crystal	space group	functional	WF [eV]
PtYAs(10-14) surface	P6_3/mmc	r2SCAN meta-GGA	3.87